DFT results

According to r2SCAN, a slab cut parallel to the (101) plane of Fe2Co4CGe2 (approximately 12 Å thick, {111} in cubic notation, with iridium replacing the outermost cobalt) has a net magnetic moment of 0.8 μB per atom. At the HSE06 level, NiBi2F8 (C2/m) (remark: not the ground state) shows a net magnetic moment of 0.2 μB per atom. According to MS0, the (11-20) surface plane of KPrS2 (R-3m) (film thickness 4.1 Å) has a net magnetic moment of 0.5 μB per atom. According to MGGAC, HoTlSe2 (R-3m) has a net magnetic moment of 1.0 μB per atom. At the PBEsol level, the (101) surface plane of MgCo5Ga4 (P4/mmm) (film thickness 11.2 Å) shows a net magnetic moment of 0.2 μB per atom. According to PBEsol+SOC, ErAgSi (P-62m) has a net magnetic moment of 0.9 μB per atom. At the PBEsol level, a (001) film of Nb2Co7 (about 12 Å thick) shows a net magnetic moment of 0.8 μB per atom. At the SOGGA level, the (11-20) surface of Fe5Ge (P-3m1) (6.0 Å film) shows a net magnetic moment of 1.9 μB per atom. At the LDA level, the (100) surface of CsCuF3 (P4/mbm) (12.9 Å film) shows a net magnetic moment of 0.0 μB per atom. According to r2SCAN, a slab cut parallel to the (110) plane of ScAu (approximately 14 Å thick, with Ti on the outermost Sc sites) has a net magnetic moment of 0.4 μB per atom. At the PBEsol level, IrNi5Au2 (Immm) (remark: doubtful) shows a net magnetic moment of 0.2 μB per atom. According to r2SCAN, a slab cut parallel to the (100) plane of Mg2Ru2Sn (~10 Å thick, indexed on the ordered crystal's axes, outermost Mg replaced by Cd) (remark: doubtful: the cells may be in different spin or electronic states, so their differences needn't come from the stated change) has a net magnetic moment of 0.1 μB per atom. At the PBEsol level, the (100) surface plane of YCo4Sn6 (I-42m) (film thickness 9.9 Å) shows a net magnetic moment of 0.1 μB per atom. At the PBEsol level, a slab cut parallel to the (110) plane of Ti3Co2Cu (approximately 8 Å thick, with Ir on the outermost Co sites) shows a net magnetic moment of 0.0 μB per atom. At the r2SCAN level, the (110) surface plane of ScCoCuIn (F-43m) (film thickness 6.6 Å) shows a net magnetic moment of 0.2 μB per atom. According to r2SCAN, the (110) surface plane of Cs2NaTiF6 (Fm-3m) (film thickness 12.3 Å) has a net magnetic moment of 0.1 μB per atom. According to PBEsol, the (311) surface of L12 CrPt3 (Pm-3m) (4.7 Å film) has a net magnetic moment of 0.6 μB per atom. According to PBEsol, CuZn2P2O8 (P-1) has a net magnetic moment of 0.1 μB per atom. At the PBEsol level, the (10-11) surface plane of Mn3Sb2 (R-3m) (film thickness 17.9 Å) (remark: doubtful) shows a net magnetic moment of 0.7 μB per atom. According to r2SCAN, K2MnH6 (Fm-3m) has a net magnetic moment of 0.3 μB per atom. According to HSE06, the (11-20) surface plane of Ir2Co3Ag (P3m1) (film thickness 4.0 Å) has a net magnetic moment of 1.2 μB per atom. According to TM, FeIn2Se4 (iron diindium tetraselenide) (I-42m) has a net magnetic moment of 0.6 μB per atom. According to optB88-vdW, AgP2VS6 (P2/c) (remark: not the ground state) has a net magnetic moment of 0.2 μB per atom. At the r2SCAN level, the (100) surface plane of Rb2MnHgCl6 (Fm-3m) (film thickness 14.4 Å) (remark: not the ground state) shows a net magnetic moment of 0.5 μB per atom. At the LDA level, the (11-20) surface plane of CsFeGaF6 (P312) (film thickness 5.4 Å) shows a net magnetic moment of 0.4 μB per atom. According to PBEsol, WMo2Co2 (I4mm) has a net magnetic moment of 0.3 μB per atom. At the HISS level, MnCo4 (I4/m) shows a net magnetic moment of 2.3 μB per atom. At the SOGGA level, CoAlGe (P4/nmm) shows a net magnetic moment of 0.1 μB per atom. According to PBEsol, NaLiMn3Te4 (Cm) has a net magnetic moment of 1.6 μB per atom. At the HSE06 level, MnAsSeS3 (P-1) shows a net magnetic moment of 0.4 μB per atom. According to vdW-DF2, the (100) surface plane of NdRh2B2C (I4/mmm) (film thickness 5.7 Å) has a net magnetic moment of 0.5 μB per atom. At the PBEsol+SOC level, the (100) surface plane of Fe7Co (I4/mmm) (film thickness 4.0 Å) shows a net magnetic moment of 2.6 μB per atom.